amorphous Ga-Zn mixed oxide with a molar Ga-to-Zn ratio of 1:1, hydroxyl's H at interstitial H (charge +1) by LAK on r2SCAN geometries (remark: such values missed their lab check, which had only other elements; a learned potential made the glass; some sites include a lasting rearrangement of the glass) -> ²H nuclear quadrupole coupling constant C_Q for H on O coordinated to 1 Ga and 2 Zn (mean absolute value, 9 sites) 0.211 MHz, size of the quadrupole coupling C_Q of ²H, mean over the 5 sites where its O is bonded to 3 Zn 0.269 MHz
amorphous indium gallium zinc oxide with an atomic ratio of In:Ga:Zn = 1:3:6, H on metal at an O vacancy holding one H (charge +1) by HSE06 on r2SCAN geometries (remark: such values missed their lab check, which had only other elements; a learned potential made the glass; some sites include a lasting rearrangement of the glass) -> ²H C_Q magnitude (mean of 24 sites) 0.062 MHz, ²H C_Q magnitude (min. of 24 sites) 0.027 MHz, ²H quadrupole coupling e²qQ/h (C_Q), largest magnitude among 24 sites 0.090 MHz, spread (1 s.d.) in the absolute value of the nuclear quadrupole coupling constant C_Q of ²H among 24 sites 0.018 MHz, average absolute quadrupolar coupling constant C_Q of H-2, 10 sites bonded to 1 Ga and 1 Zn 0.067 MHz, mean abs(C_Q) of ²H over 7 sites coordinated by 2 Zn 0.062 MHz
amorphous In-Ga mixed oxide with a molar In-to-Ga ratio of 1:2, H on metal at interstitial H (charge -1) by LAK on r2SCAN geometries (remark: such values missed their lab check, which had only other elements; a learned potential made the glass; some sites include a lasting rearrangement of the glass; most sites probably have a lower form) -> mean abs(C_Q) of ²H over 6 sites coordinated by 2 In 0.063 MHz, average absolute quadrupolar coupling constant C_Q of H-2, 3 sites bonded to 2 In and 1 Ga 0.044 MHz, average absolute quadrupolar coupling constant C_Q of H-2, 10 sites bonded to 1 In and 1 Ga 0.062 MHz
amorphous indium gallium zinc oxide with an atomic ratio of In:Ga:Zn = 3:1:1, H on metal at an O vacancy holding two H (charge +2) by HSE06 on r2SCAN geometries (remark: such values missed their lab check, which had only other elements; a learned potential made the glass; some sites include a lasting rearrangement of the glass) -> ²H C_Q magnitude (mean of 8 sites) 0.054 MHz, ²H C_Q magnitude (min. of 8 sites) 0.031 MHz, ²H quadrupole coupling e²qQ/h (C_Q), largest magnitude among 8 sites 0.073 MHz, spread (1 s.d.) in the absolute value of the nuclear quadrupole coupling constant C_Q of ²H among 8 sites 0.016 MHz
amorphous Ga-Zn mixed oxide with a molar Ga-to-Zn ratio of 5:1, H on metal at interstitial H (charge -1) by LAK on r2SCAN geometries (remark: such values missed their lab check, which had only other elements; a learned potential made the glass; some sites include a lasting rearrangement of the glass; most sites probably have a lower form) -> ²H C_Q magnitude (mean of 32 sites) 0.077 MHz, ²H C_Q magnitude (min. of 32 sites) 0.040 MHz, ²H quadrupole coupling e²qQ/h (C_Q), largest magnitude among 32 sites 0.129 MHz, spread (1 s.d.) in the absolute value of the nuclear quadrupole coupling constant C_Q of ²H among 32 sites 0.019 MHz, mean abs(C_Q) of ²H over 9 sites coordinated by 1 Ga 0.079 MHz, mean abs(C_Q) of ²H over 9 sites coordinated by 2 Ga 0.084 MHz
amorphous Ga-Zn mixed oxide with a molar Ga-to-Zn ratio of 2:1, H on metal at an O vacancy holding one H (charge +1) by LAK on r2SCAN geometries (remark: such values missed their lab check, which had only other elements; a learned potential made the glass; some sites include a lasting rearrangement of the glass) -> average absolute quadrupolar coupling constant C_Q of H-2, 11 sites bonded to 1 Ga and 1 Zn 0.077 MHz
amorphous In-Ga-Zn oxide (In:Ga:Zn = 1:2:1), H on metal at an O vacancy holding two H (charge 0) by r2SCAN meta-GGA (remark: such values missed their lab check, which had only other elements; a learned potential made the glass; some sites include a lasting rearrangement of the glass) -> ²H C_Q magnitude (mean of 16 sites) 0.068 MHz, ²H C_Q magnitude (min. of 16 sites) 0.040 MHz, ²H quadrupole coupling e²qQ/h (C_Q), largest magnitude among 16 sites 0.100 MHz, spread (1 s.d.) in the absolute value of the nuclear quadrupole coupling constant C_Q of ²H among 16 sites 0.018 MHz, average absolute quadrupolar coupling constant C_Q of H-2, 6 sites bonded to 1 Ga and 1 Zn 0.077 MHz, average absolute quadrupolar coupling constant C_Q of H-2, 3 sites bonded to 1 In and 1 Ga 0.061 MHz
amorphous indium gallium zinc oxide with an atomic ratio of In:Ga:Zn = 2:1:3, hydroxyl's H at interstitial H (charge -1; with two electrons trapped on metals) by r2SCAN meta-GGA (remark: such values missed their lab check, which had only other elements; a learned potential made the glass; most sites may ionize in a larger cell; some sites aren't minima in HSE06; most sites include a lasting rearrangement of the glass; most sites are probably less stable than at charge +1) -> size of the quadrupole coupling C_Q of ²H, mean over the 4 sites where its O is bonded to 3 Zn 0.205 MHz
amorphous indium gallium zinc oxide with an atomic ratio of In:Ga:Zn = 1:4:1, hydroxyl's H at interstitial H (charge -1; with two electrons trapped on metals) by r2SCAN meta-GGA (remark: such values missed their lab check, which had only other elements; a learned potential made the glass; some sites may ionize in a larger cell; some sites aren't minima in HSE06; most sites include a lasting rearrangement of the glass; most sites are probably less stable than at charge +1) -> ²H nuclear quadrupole coupling constant C_Q for H on O coordinated to 1 In and 2 Ga (mean absolute value, 4 sites) 0.223 MHz, size of the quadrupole coupling C_Q of ²H (mean over the 4 sites where its O is bonded to 1 In, 1 Ga and 1 Zn) 0.268 MHz
amorphous In-Zn mixed oxide with a molar In-to-Zn ratio of 1:3, H on metal at interstitial H (charge -1) by HSE06 on r2SCAN geometries (remark: such values missed their lab check, which had only other elements; a learned potential made the glass; some sites may ionize in a larger cell; some sites aren't minima in HSE06; some sites include a lasting rearrangement of the glass; most sites probably have a lower form) -> ²H C_Q magnitude (mean of 28 sites) 0.058 MHz, ²H C_Q magnitude (min. of 28 sites) 0.027 MHz, ²H quadrupole coupling e²qQ/h (C_Q), largest magnitude among 28 sites 0.090 MHz, spread (1 s.d.) in the absolute value of the nuclear quadrupole coupling constant C_Q of ²H among 28 sites 0.014 MHz, average absolute quadrupolar coupling constant C_Q of H-2, 3 sites bonded to 1 In and 1 Zn 0.071 MHz, average absolute quadrupolar coupling constant C_Q of H-2, 4 sites bonded to 1 In and 2 Zn 0.052 MHz
amorphous indium gallium zinc oxide with an atomic ratio of In:Ga:Zn = 2:1:1, hydroxyl's H at interstitial H (charge -1; with two electrons trapped on metals) by r2SCAN meta-GGA (remark: such values missed their lab check, which had only other elements; a learned potential made the glass; most sites may ionize in a larger cell; some sites aren't minima in HSE06; most sites include a lasting rearrangement of the glass; most sites are probably less stable than at charge +1) -> ²H C_Q magnitude (mean of 33 sites) 0.239 MHz, ²H C_Q magnitude (min. of 33 sites) 0.095 MHz, ²H quadrupole coupling e²qQ/h (C_Q), largest magnitude among 33 sites 0.300 MHz, spread (1 s.d.) in the absolute value of the nuclear quadrupole coupling constant C_Q of ²H among 33 sites 0.049 MHz, ²H nuclear quadrupole coupling constant C_Q for H on O coordinated to 2 In and 1 Zn (mean absolute value, 6 sites) 0.254 MHz
amorphous In-Zn mixed oxide with a molar In-to-Zn ratio of 1:1, hydroxyl's H at interstitial H (charge -1; with two electrons trapped on metals) by r2SCAN meta-GGA (remark: such values missed their lab check, which had only other elements; a learned potential made the glass; most sites may ionize in a larger cell; some sites aren't minima in HSE06; most sites include a lasting rearrangement of the glass; most sites are probably less stable than at charge +1) -> size of the quadrupole coupling C_Q of ²H, mean over the 7 sites where its O is bonded to 3 In 0.244 MHz, ²H nuclear quadrupole coupling constant C_Q for H on O coordinated to 1 In and 2 Zn (mean absolute value, 3 sites) 0.249 MHz, size of the quadrupole coupling C_Q of ²H, mean over the 4 sites where its O is bonded to 3 Zn 0.234 MHz